DFT results

Q: What does r²SCAN+rVV10 give for the removal of one surface atom as Cu(g) on initially bare Cu(110), after adsorbing 1.4 Cl per nm² (0.72 nm² cell) (remark: not checked against measurements; an upper bound)?
A: The lowest removal energy found among the sites, with any ligands supplied by the surface is 4.53 eV.

Q: What does r²SCAN give for an O atom (bonded to 1 In, 1 Ga and 2 Zn; 3.61 Å from the defect) at interstitial H (charge +1; as a hydroxyl; nearest metals Ga at 2.4 Å, In at 2.6 Å, Ga at 2.8 Å, Ga at 2.9 Å and Zn at 3.0 Å) in InGaZnO4 (amorphous) (remark: not checked against measurements; a learned potential made the glass; includes a lasting rearrangement of the glass; without the cell's charged background, about 0.2 eV higher per unit of positive charge; with the core hole its sign may differ)?
A: The initial-state chemical shift of the O 1s binding energy from its mean in the defect-free film is -0.12 eV and the O 1s BE shift (initial state only, same atom, defective minus pristine) is 0.04 eV.

Q: What does r²SCAN give for the Al_Hf–H_i complex in o-hafnium dioxide (Pca2_1) (charge -2, C1 symmetry, atom: the defect's H, with 3 Hf and 5 O as neighbours)?
A: The largest eigenvalue of the on-site force-constant matrix (all other atoms held fixed) is 8.97 eV/Å², the intermediate principal value of the onsite force-constant tensor Φ_ii (all other atoms clamped) is 5.00 eV/Å², the on-site force constant along the softest direction (all other atoms fixed) is 4.38 eV/Å² and the ΔZPE (H − D, harmonic approximation) is 68 meV.

Task: estimate the B2GP-PLYP-D3(BJ)//ωB97X-D3(BJ) result for gaseous B(PH3) (name: (phosphine)boron) (remark: not checked against measurements; a ground state's spin is unsure).
Answer: ionization energy without geometry relaxation 7.05 eV, adiabatic ionization energy 6.79 eV, vertical electron affinity 0.35 eV and adiabatic electron affinity E_ea 0.70 eV